At the vdW-DF2 level, Au5Sb in R32 (remark: without LO-TO splitting) shows a highest optical phonon frequency at Γ of 120 1/cm.